Computed values

## low-density a-InGaZnO4 (ρ = 4.75 g/cm³), In atom (neighbours O at 2.08, 2.10, 2.11 and 2.38 Å; nearest metal Ga at 3.04 Å; 1.92 Å from the defect) at an O vacancy (charge +1; the missing O was bonded to 1 In and 1 Ga; nearest metals Ga at 1.9 Å, In at 1.9 Å, In at 3.2 Å, Zn at 3.5 Å and Zn at 3.9 Å)
r²SCAN results
remark: a learned potential made the glass; this form is never the stable one in HSE06
net s spin on the atom (in its PAW sphere): 0.051 electrons
net p spin on the atom (in its PAW sphere): 0.066 electrons
net d spin on the atom (in its PAW sphere): 0.007 electrons